Sn3Hf2S4Se6 (P3m1, #156) was studied in HSE06+D3(BJ), where its mean electron mass equals 0.48 m_e.
Within r2SCAN, C6H8As2 (P21/c) (at 8 GPa) is found to have a mean electron mass of 0.53 m_e.
C4H20Cl6Ir2O6 (P-1, #2) was studied in rev-vdW-DF2 (remark: doubtful), where its mean electron mass equals 3.75 m_e.
Within rVV10, Kr (Fm-3m, #225) is found to have a mean electron mass of 0.43 m_e. In the lab, Kr (solid, Fm-3m) shows an electron mass of 0.5 m_e (from Wannier series of methyl iodide impurity, impurity absorption spectra).
HgCdS2 (Pna2_1, #33) (+1.5% biaxial strain in the (001) plane) was studied in mTASK, where its mean electron mass equals 0.16 m_e.
YLi2NaP2 (P-3m1, #164) was studied in HSE06, where its mean electron mass equals 0.44 m_e.
AlGa4InAs6 (Pmm2, #25) was studied in r²SCAN+D3(BJ), where its mean electron mass equals 0.06 m_e.
Sn6H16O4P2 (P-1, #2) (+0.75% biaxial strain in the (100) plane) was studied in rVV10 (remark: doubtful: it relaxed to a cell whose proportions differ from the given one's by over 8%), where its mean electron mass equals 0.53 m_e.
Within r²SCAN+rVV10, BP (P6_3/mmc, #194) (+0.75% biaxial strain in the (0001) plane) is found to have a mean electron mass of 0.45 m_e. Experiment gives unstrained BP (zincblende, F-43m) an electron mass of 0.67 m_e (300 K).
Au2InAsSe4 (I-4) (on the lattice of Au2GaAsSe4) was studied in HSE06, where its mean electron mass equals 0.27 m_e.
Within r²SCAN+rVV10, ScBiO3 (R3c, #161) is found to have a mean electron mass of 0.68 m_e.
Ta2NaKO6 (Amm2, #38) was studied in r²SCAN+rVV10, where its mean electron mass equals 0.42 m_e.
Within WC, AgCs5As2 (R-3m, #166) is found to have a mean electron mass of 0.20 m_e.
Within PBEsol, TaLiS3 (Pnma, #62) (+3% biaxial strain in the (010) plane, other dimensions held) is found to have a mean electron mass of 0.72 m_e.
Within GLLB-SC, orthorhombic-II HfO2 (-1.5% biaxial strain in the (001) plane) is found to have a mean electron mass of 0.88 m_e.
TiCs2ClBr5 (I4mm, #107) was studied in LAK (remark: doubtful), where its mean electron mass equals 2.40 m_e.
Within r²SCAN+D3(BJ), GeCl3F3Si (C2/m, #12) (at 2 GPa) is found to have a mean electron mass of 0.77 m_e.
Within MGGAC, ZnCd2MgO4 (Pmm2, #25) is found to have a mean electron mass of 0.21 m_e.
AuGaCl4 (P-1) was studied in SCAN+rVV10, where its mean electron mass equals 0.68 m_e.
Within mBJ, chalcopyrite AlCuS2 (remark: doubtful: the result may have an error that comes from the set-up or the analysis) is found to have a mean electron mass of 0.36 m_e. Experiment gives AlCuS2 (I-42d) an electron mass of 0.12 m_e (single crystal, exciton reflectivity analysis).
Cs2SI2Br4 (I4/mmm, #139) was studied in HSE06, where its mean electron mass equals 0.39 m_e.
Within HSE06, Cs2SCl4Br2 (I4/mmm) is found to have a mean electron mass of 0.65 m_e.
Within r2SCAN, GeCO4 (I-4, #82) is found to have a mean electron mass of 0.61 m_e.
Within r2SCAN, Ga2In3P2Sb3 (C2, #5) is found to have a mean electron mass of 0.04 m_e.
Within vdW-DF, HfSn2SSe5 (P3m1) (-1.5% uniaxial strain along [1-100]) (remark: doubtful: the differences between the cells may be largely numerical noise or rounding) is found to have a mean electron mass of 0.42 m_e.
AgC2N3 (Pnma, #62) (-1.2% biaxial strain in the (100) plane) was studied in r2SCAN (remark: doubtful), where its mean electron mass equals 0.70 m_e.
Within r2SCAN, Sn2MgCaO6 (Pmn2_1, #31) is found to have a mean electron mass of 0.34 m_e.
Al2TeO6 (P-31m, #162) (+3% biaxial strain in the (11-20) plane) was studied in HSE06, where its mean electron mass equals 0.32 m_e.
Within HSE06+D3, C14H24Si2 (C2/m, #12) (at 2 GPa) (remark: doubtful) is found to have a mean electron mass of 1.79 m_e.
Y2LaO4I (P4/mmm, #123) was studied in r2SCAN, where its mean electron mass equals 0.81 m_e.
SnH4 (I-43m, #217) was studied in rev-vdW-DF2 (remark: doubtful: two programs disagree under rev-vdW-DF2), where its mean electron mass equals 1.75 m_e.
C6H9N3S2 (P21) was studied in optB88-vdW, where its mean electron mass equals 1.90 m_e.